DFT results

Compound, Case, Theory, Remark, Segregation energy relative to a substitutional site in bulk NiSi (negative = favorable segregation) [eV]
Mo substitution for Ni at the (101) TB in MnP-type NiSi, "Ni substitutional site, 1.8 Å off the boundary plane, 1 solute/1.01 nm²", r2SCAN, not checked against measurements, -0.21